DFT results

NdAgGa3 in I4mm by r²SCAN+rVV10 -> density 7.79 g/cm³, energy above competing phases 45 meV/atom, states at Fermi level 0.22 per eV per atom
HfBi2 in Pnnm by r²SCAN+rVV10 -> density 12.48 g/cm³, energy above competing phases 13 meV/atom, cohesive energy 4.12 eV/atom, states at Fermi level 0.22 per eV per atom
Zr2TaC2 in C2/m by r2SCAN -> density 8.73 g/cm³, energy above competing phases 94 meV/atom, cohesive energy 7.68 eV/atom, states at Fermi level 0.44 per eV per atom
Ge2BP in I-42d by r2SCAN -> density 4.62 g/cm³, energy above competing phases 224 meV/atom, cohesive energy 4.34 eV/atom
AgSi31 in Cm by r2SCAN -> density 2.51 g/cm³, energy above competing phases 94 meV/atom, cohesive energy 4.52 eV/atom, states at Fermi level 0.15 per eV per atom
WFeB in Pnma by r2SCAN -> density 13.28 g/cm³, energy above competing phases 11 meV/atom, cohesive energy 6.58 eV/atom, states at Fermi level 0.57 per eV per atom
Fe12SiB5 in Immm by r2SCAN -> density 7.18 g/cm³, energy above competing phases 102 meV/atom, cohesive energy 5.24 eV/atom, states at Fermi level 0.60 per eV per atom
Hf3Zn2Ga10Al in P4mm by r²SCAN+rVV10 -> density 8.82 g/cm³, energy above competing phases 79 meV/atom, cohesive energy 3.85 eV/atom, states at Fermi level 0.30 per eV per atom
BaY2S4 in Pnma by r2SCAN -> density 4.07 g/cm³, energy above competing phases -74 meV/atom, cohesive energy 5.64 eV/atom [experimental value: density = 4.03 g/cm³ (CaFe2O4 type, X-ray density)]
Cr4Al in I4/m by r2SCAN -> density 5.92 g/cm³, energy above competing phases -21 meV/atom, cohesive energy 3.61 eV/atom
Y5In2O in Pnma by r2SCAN -> density 5.62 g/cm³, energy above competing phases 90 meV/atom, cohesive energy 4.62 eV/atom, states at Fermi level 0.51 per eV per atom
ordered Ba0.5Ca0.5Ga2O4 in Imm2 by r2SCAN -> density 4.97 g/cm³, energy above competing phases -9 meV/atom, cohesive energy 5.20 eV/atom